{"compound": "bromellite (BeO)", "system": "S interstitial, in the lowest-energy configuration along its migration path", "method": "PBEsol", "remark": "a rival form or path lies close; not checked against measurements", "Ω_rel for q = +2 with EF at the valence-band maximum [Å³]": 20.0, "trace of the relaxation volume tensor for q = +2, EF at the CBM [Å³]": 35.4}
{"compound": "wurtzite AlN", "system": "pair made of Ti replacing Al and Y replacing Al, lowest-energy configuration for each charge state", "method": "r2SCAN", "remark": "not checked against measurements", "relaxation volume ΔV_rel of the 0 charge state [Å³]": 16.8, "biaxial strain coefficient of the formation energy, (001) plane, tensile strain positive, charge state q = 0 [meV/%]": -466, "dE_f/dε for uniaxial stress ∥ [100] (ε > 0 in tension, q = 0, min. over orientations) [meV/%]": -178, "strain derivative of the defect formation energy for uniaxial stress along [100] (tensile strain positive), charge state 0, maximum over defect orientations [meV/%]": -161}